First-principles data

Crystal  Symmetry  Case  Theory  Remark  Result
aqueous half-reaction [WOF2(OH)2]⁻ + H2O + H⁺ + e⁻ → [WF2(OH)3(H2O)]⁻  -  -  ωB97M-V/SMD//B3LYP-D4 with 12 explicit outer waters  the method's mean absolute error on like measurements is 0.19 V  standard reduction potential vs. SHE -0.79 V
Al2O3 film on the Al0.25Ga0.75N(0001) substrate  -  Al atom (bonded to 1 H at 1.60 Å and 3 O at 1.72 to 1.80 Å; bonded to the added H; 4.3 Å into the amorphous Al2O3 from the interface at the Ga face (0001) of Al0.25Ga0.75N) at interstitial H (charge -1; 3.4 Å into the amorphous Al2O3 from the interface at the Ga face (0001) of Al0.25Ga0.75N) in a stack  HSE06 ΔSCF  atoms' shifts narrowly missed their lab check; one small model of the interface; the glass has partly ordered; the frozen core made Al's shifts 12% off in test molecules  ΔBE (Al 2p, same atom, with defect minus without) -0.60 eV
OH- and H-passivated Si(100)-2×1 with one of each per dimer, lined up on opposite sides of the dimer row  -  reaction O-H* + O-Ti(NMe2)3* → (O)2Ti(NMe2)2* + HNMe2 (later ligand exchange; following O-H* + Ti(NMe2)4 → O-Ti(NMe2)3* + HNMe2; the grafted Ti is bonded to one O of the surface), 1.18 nm² supercell  r2SCAN+rVV10  the saddle covers only part of the step; so low a frequency is only rough  lower bound for the imaginary frequency ν‡ at the saddle point 54 cm⁻¹
a-InGaZnO (In:Ga:Zn = 1:3:6)  -  Zn atom (bonded to 3 O; to 4 O without the defect; 2.57 Å from the defect) at an O vacancy (charge 0; the missing O was bonded to 1 Ga and 3 Zn; nearest metals Zn at 1.4 Å, Ga at 1.6 Å, Zn at 2.4 Å, Zn at 2.6 Å and Zn at 3.3 Å)  r2SCAN meta-GGA  not checked against measurements; a learned potential made the glass; includes a lasting rearrangement of the glass; with the core hole its sign may differ  initial-state ΔBE(Zn 1s) vs. the Zn mean in the defect-free film 0.73 eV; change in the atom's initial-state Zn 1s binding energy on introducing the defect 0.48 eV
Al2SiO5 in the amorphous state  -  reaction Si-O + HCl → Si-Cl + H-O of one molecule with one Si-O bond, one bond chosen as representative, 1.61 Å long, coordination 4 O at the attacked Si and 2 Si at the leaving O, angle at that O 144°  rev-vdW-DF2 on r2SCAN+rVV10 geometries  not checked against measurements; a learned potential made the glass; other bonds change too; the search is unsure in glasses with a metal; includes a lasting rearrangement of the glass  pre-reaction complex (PRC) formation energy from the free gas molecule and the empty glass host -0.26 eV
outward diffusion of H at the TiN(100) surface  -  the most weakly bound atom of an adsorbed layer of 9.8 H atoms/nm² (7 per cell), with the others left on the surface, from its most stable site up to 2.15 Å deep to that on the surface  BEEF-vdW on rescaled rev-vdW-DF2 geometries  not checked against measurements; metastable, as a structure with two adatoms bonded lies lower; the saddle leads to a state with another adatom moved; not the effective barrier, as the route passes a lower minimum that would trap the atom  energy of the saddle point relative to the starting site, without zero-point energy 0.91 eV
HfZrO4  Pc  S on O's site, on the O site with 2 Hf + 1 Zr neighbours at a mean 2.11 Å, net spin 0 μB at charge +2 and 1 μB at charge +1, in a metastable form at charge +1  DD-r2SCAN  a lower electronic state was found; one charge is never the lowest (negative U); one vibration describes it poorly; such values missed their lab check  Huang–Rhys factor S for relaxation in charge state +2 from the geometry of charge state +1 45; ħω_eff, charge state q = +2, along the +2/+1 configuration coordinate 58 meV; Huang–Rhys factor S for relaxation in charge state +1 from the geometry of charge state +2 100; ħω_eff, charge state q = +1, along the +2/+1 configuration coordinate 27 meV
amorphous InZnO_x (In/Zn = 1/5)  -  O atom (bonded to 4 Zn; 3.22 Å from the defect) at an O vacancy (charge +2; the missing O was bonded to 4 Zn; nearest metals Zn at 2.0 Å, Zn at 2.1 Å, Zn at 2.3 Å, Zn at 2.5 Å and Zn at 3.3 Å)  HSE06 on r2SCAN geometries  such values missed their lab check; a learned potential made the glass; includes a lasting rearrangement of the glass  C_Q (e²qQ/h) of ¹⁷O -2.30 MHz
aqueous oxidation of the Si-Si bond of SiF3-SiH2CH3 (a cluster model of carbon-doped silicon) by HO2⁻  -  3 additional explicit waters, etchant concentration 1 mol L⁻¹, via a stepwise oxidation mechanism, not the lowest route located  ωB97M-V/SMD//B3LYP-D4  this method missed its lab check; rough, as a constrained structure stands in for a saddle  free energy of activation ΔG_act (25 °C, max. rise from reactants or any prior minimum) 73.4 kJ mol⁻¹
isolated C atom on suspended pristine monolayer h-BN  -  -  r2SCAN+rVV10  bonds of the sheet break open; a trap on the path costs more to leave; the atom probably desorbs more easily than it passes; assumes that the spin changes freely  zero-point energy correction to the permeation barrier from the adsorption site 0.07 eV
GeS2 in the amorphous state  -  reaction S-S + CH3OH → S-OCH3 + H-S of one molecule with one S-S bond, one 2.05 Å bond taken as representative, with the attacked S bonded to 1 S and 1 Ge and the leaving S bonded to 1 S and 1 Ge at an angle of 93° to the bond  r2SCAN+rVV10  this method missed its lab check on reaction energies; a learned potential made the glass  ΔE_rxn (vs. free molecule + empty glass, negative = favourable) 0.75 eV
Ni(CO)4 adsorbed on Si-terminated NiSi2(111) precovered with 7.8 Cl per nm²  -  1.15 nm² cell  rev-vdW-DF2  -  net charge of the adsorbed species by Bader analysis -0.01 e; work function shift upon adsorption 0.00 eV; wavenumber of the stiffest harmonic adsorbate mode 2102 cm⁻¹
Ni(CH3N(CH3)CH2CHN(CH3)CH3)Cl2* → NiCl2* + CH3N(CH3)CH2CHN(CH3)CH3* on the Al-terminated NiAl(100) surface  -  -  RPBE//rev-vdW-DF2  the saddle has no imaginary mode on a rigid slab; an earlier saddle may be higher  energy barrier for the surface reaction from the adsorbed initial state 0.08 eV
RhAl  Pm-3m  randomly placed F atoms on Rh sites, 11.8 per 100 lattice sites, or 24% of the Rh sites, atoms at rest, averaged over directions  LDA + Kubo-Greenwood on PBEsol geometries  the lattice partly rebuilt itself on relaxing  ρ0 170 μΩ cm; concentration-normalised residual resistivity of the defects 14 μΩ cm per % of sites
amorphous InGaO_x (In/Ga = 2/1)  -  O atom (of a hydroxyl; neighbours In at 2.03 Å (which has 4 O), In at 2.17 Å (6 O); H at 0.969 Å; 0.97 Å from the defect) at interstitial H (charge +1; as a hydroxyl; nearest metals In at 2.4 Å, In at 2.4 Å, In at 3.0 Å, Ga at 3.1 Å and Ga at 3.1 Å)  r2SCAN meta-GGA  such values missed their lab check; a learned potential made the glass  C_Q (e²qQ/h) of ¹⁷O 7.89 MHz; quadrupolar asymmetry 0.61
Pca2₁ ZrO2 with 12.5% Ga on cation sites, compensated by vacancies on 3.12% of O sites  -  epitaxially strained to the (001) plane of the polar phase at -2% biaxial strain, in its own lowest-energy orientation, single Zr28Ga4O62 SQS  DFT-LDA  not checked against measurements  energy with respect to the monoclinic-phase film -0.8 meV per formula unit
single CH4 molecule on freestanding single-layer h-BN with a 13-atom pore of the three rings around one B, its 9 edge atoms each terminated by one H  -  -  HSE06-D3(BJ) on r2SCAN+rVV10 geometries  r2SCAN+rVV10 missed its lab check on the few such cases measured; partly strain, at r2SCAN+rVV10's lattice constant; only a gas that has settled in a well meets a barrier  transition-state energy ETS for crossing the membrane, relative to the free gas -0.158 eV
amorphous GaZnO_x (Ga/Zn = 1/5)  -  Zn atom (bonded to 4 O; 3.32 Å from the defect) at an O vacancy holding one H (charge +1; as H on metal; the missing O was bonded to 2 Ga and 1 Zn; nearest metals Ga at 1.9 Å, Ga at 2.0 Å, Zn at 2.6 Å, Zn at 3.0 Å and Zn at 3.4 Å)  r2SCAN meta-GGA  such values missed their lab check; a learned potential made the glass  nuclear quadrupole coupling constant C_Q of ⁶⁷Zn 25.3 MHz; quadrupolar asymmetry 0.81
AlN(10-10) fully covered with Al–OH and N–H groups (one adsorbate per top-layer Al or N)  -  band of the Hf-Cl stretch of Cl bonded to Hf (2 modes per cell) at the reacting site after the step O-H* + HfCl4 → O-HfCl3* + HCl, cell area 0.9 nm²  r2SCAN+rVV10  the product may have lower forms  average length of the stretching bonds 2.375 angstrom; bond-parallel Cartesian force constant k∥ between the two bonded atoms 11.1 eV/Å²
a-InGaZnO (In:Ga:Zn = 3:2:1)  -  O atom (bonded to 1 In and 2 Ga; 1.68 Å from the defect) at an O vacancy holding two H (charge +2; as one H on metal and a hydroxyl; the missing O was bonded to 3 In and 1 Ga; nearest metals In at 2.1 Å, In at 2.2 Å, Ga at 2.4 Å, In at 2.4 Å and Ga at 3.7 Å)  HSE06 on r2SCAN geometries  such values missed their lab check; a learned potential made the glass  C_Q (e²qQ/h) of ¹⁷O -3.74 MHz
non-crystalline ZrO2 layer over a non-crystalline SiO2 underlayer  -  O atom (bonded to 2 Si at 1.62 to 1.63 Å and 1 Zr at 2.73 Å; 3.8 Å from the defect's centre; 0.7 Å into the amorphous SiO2 from the interface) at interstitial H (charge -1; 0.4 Å into the amorphous SiO2 from the interface) in a stack  PBEsol ΔSCF on HSE06 geometries  atoms' shifts narrowly missed their lab check; one small model of the interface; includes a wider rearrangement of the stack; includes this model's interface dipole  O 1s binding energy shift relative to the average inside the defect-free amorphous ZrO2 1.53 eV; O 1s initial-state shift with respect to the average binding energy in the interior of the amorphous ZrO2 without the defect 0.08 eV; screening contribution to the O 1s binding-energy shift with respect to the average inside the a-ZrO2 without the defect 1.45 eV
reaction Rh(EtCp)(cod)* → Rh(cod)* + (EtCp)* on Rh(211) precovered with 1.1 (EtCp) per nm²  -  1.78 nm² cell, cod: 1,5-cyclooctadiene  rev-vdW-DF2  -  Rh-C bond length in the transition state (breaking bond) 2.27 angstrom; magnitude of the imaginary frequency at the transition state in the rigid-slab approximation 130 cm⁻¹; transition-state net Bader charge of the adsorbate -0.35 e; ZPE(TS) − ZPE(reactant state) -0.13 eV
MgAl2O4 spinel  -  point defect Mn_i, Δμi = 0 for all elements, relative to the elemental phases  HSE06 hybrid DFT  a lower state may be missing; a hybrid suits this metal reservoir poorly; not checked against measurements  E_form at the VBM (q = 0) 7.92 eV
amorphous InGaO_x (In/Ga = 1/2)  -  Ga atom (bonded to 4 O at 1.82 to 1.99 Å), melt-quench model no. 4, without defects  HSE06 on r2SCAN geometries  such values missed their lab check; a learned potential made the glass  C_Q (e²qQ/h) of ⁷¹Ga -29.2 MHz
GaN  -  V_N-Ca_Ga associate, ground-state configuration in each charge state  HSE06 hybrid DFT  not checked against measurements  algebraically smallest eigenvalue of Pij, the elastic dipole tensor, in the +2 charge state with EF at the valence-band edge (positive if the crystal expands) 12.6 eV; middle of the three eigenvalues of the elastic dipole P, charge state q = +2, Fermi level pinned at the VBM, P > 0 for expansion 21.1 eV; largest eigenvalue of the defect force-dipole tensor at charge +2, with the Fermi level at the valence band edge (positive when the defect expands the lattice) 22.2 eV
β-Ga2O3  C2/m  Ti on Ga's site next to a vacancy of Ga, charge +1, spin 1/2, on the Ga site with 4 O at a mean 1.84 Å and the Ga site with 4 O at a mean 1.84 Å, about C2 symmetry, nucleus: Ga with 6 O at 1.92 to 2.10 Å, 1.99 Å from the atom with the most spin, mean of 4 alike  DD-PBE0 on HSE06 geometries  the ground state is unsure; may be spin-contaminated; the isotropic part lacks core polarization  isotropic hf interaction constant a of ⁶⁹Ga -80.9 MHz; axial hyperfine coupling constant b of ⁶⁹Ga (with A∥ = a + 2b) -0.75 MHz
substitutionally Ga-doped w-CdS (P6₃mc), Ga_Cd at 1.39% site fraction of the Cd sublattice, 2.8×10²⁰ cm⁻³  -  periodic doping, neutral charge state, lattice vectors held at pristine r2SCAN+rVV10 values, SOC off  r2SCAN meta-GGA  the same calculation in HSE06 missed its lab check  theoretical electron-induced band gap change in the pristine host (jellium model, equal carrier density) -0.008 eV; absorption-edge upshift ΔE (undoped host + jellium, same electron concentration n) 0.762 eV; optical effective mass m*_opt of the dopant-free host with as many extra electrons and a uniform neutralizing background 0.304 mₑ; unscreened Drude plasma energy with the dopants replaced by jellium at the same free-electron density 1.12 eV
layered hexagonal AlN co-doped with 8.33 cat% Li and 16.7 cat% Ti, held flat  -  no applied stress, one SQS realization with cell contents Al36Ti8Li4N48  DFT-LDA  not checked against measurements  cell parameter a 3.323 angstrom; lattice parameter c 4.092 angstrom
InGaAs2  -  primary knock-on indium atom, CuAu-ordered zinc-blende lattice, recoiling atom coordinated by 4 As, 144-atom supercell at 0 K, launched along [-0.48 -0.73 1] (14° from the nearest bonded neighbour), 0.6 Å impact parameter on the As atom 2.5 Å ahead  r2SCAN molecular dynamics  -  peak displacement of the struck atom (6.91 eV recoil) 1.47 angstrom; peak displacement of the struck atom (8.29 eV recoil) 1.73 angstrom; peak displacement of the struck atom (9.95 eV recoil) 1.91 angstrom; peak displacement of the struck atom (10.9 eV recoil) 1.99 angstrom; peak displacement of the struck atom (11.9 eV recoil) 2.08 angstrom
gaseous MoOClBr  -  name: bromochlorooxomolybdenum  binary-encounter-Bethe (BEB) theory on G0W0 levels//ωB97X-D3(BJ)  not checked against measurements  total electron-impact ionization cross section Q_ion(70 eV) 13.6 Å²; total electron-impact ionization cross section Q_ion(100 eV) 13.2 Å²; total electron-impact ionization cross section Q_ion(200 eV) 10.4 Å²; total electron-impact ionization cross section Q_ion(500 eV) 6.10 Å²; total electron-impact ionization cross section Q_ion(1000 eV) 3.69 Å²
Ge-O bond scission by aqueous HF2⁻ in GeF3-OSi(OH)3 (a model cluster for Ge silicate)  -  extra explicit waters: 3, etchant: 1 M, mechanism: associative, path: alternative to the lowest found  r2SCAN-D4/SMD//B3LYP-D4  this method missed its lab check; rough, as a constrained structure stands in for a saddle  free energy of activation ΔG_act (25 °C, max. rise from reactants or any prior minimum) 42.8 kJ mol⁻¹
reaction Al(EtCp)(CH3)2* → Al(EtCp)(CH3)* + CH3* on Al/Ir-terminated IrAl(110)  -  -  harmonic transition-state theory on r2SCAN+rVV10//rev-vdW-DF2  the same calculation in rev-vdW-DF2 missed its lab check on barriers; an adsorbate's ring lies on the surface, and has nearly left its metal  lg(k_fwd/s⁻¹) at 200 °C 10.7; lg(k_fwd/s⁻¹) at 300 °C 11.1; lg(k_fwd/s⁻¹) at 400 °C 11.3; 300 °C reverse rate constant per site at unit coverages, log10(k/s⁻¹) 7.4